[PBEsol on r2SCAN+rVV10 geometries] shorted capacitor of tetragonal (P4mm) BaTiO3 (001) on SrO-ended SrRuO3(001) and under TiN(001), 17 cation planes thick, ending in TiO2, cubic perovskite SrRuO3 and rock-salt TiN strained to fit the film, abrupt single-domain model, polarized away from the top interface (remark: the same calculation in HSE06 missed its lab check; the top electrode is strained by up to 6.1%; sensitive to the k-mesh; sensitive to spin; a band edge is near the Fermi level in r2SCAN+rVV10, so carriers may spill into the film; electrons in the film probably pin an interface's barrier): φ_Bn at the interface where P points from the electrode into the film = 0.01 eV, electron barrier height for polarization directed toward the interface = -0.02 eV, hole Schottky barrier height with polarization pointing away from the interface = 1.82 eV, p-type Schottky barrier with polarisation pointing towards the interface = 1.85 eV
[LDA on r2SCAN+rVV10 geometries] a shorted capacitor of tetragonal (P4mm) PbTiO3 (001) between O-ended IrO2(110) electrodes, 11 cation planes thick, ending in TiO2, rutile IrO2 strained to fit the film, abrupt single-domain model (remark: the same calculation in HSE06 missed its lab check; an electrode reconstructed; a band edge is near the Fermi level in r2SCAN+rVV10, so carriers may spill into the film): φ_Bn at the interface where P points from the electrode into the film = 1.37 eV, electron barrier height for polarization directed toward the interface = 0.93 eV, hole Schottky barrier height with polarization pointing away from the interface = 0.23 eV, p-type Schottky barrier with polarisation pointing towards the interface = 0.67 eV